Simulation summary

## Hf₂NaK₃O₆ (C2/m)
DFT (r2SCAN) results
electron mass in a direction 3° away from the perpendicular to the b–c plane: 0.88 m0
b-axis electron effective mass: 0.91 m0
electron effective mass at 3° from the c axis: 1.1 m0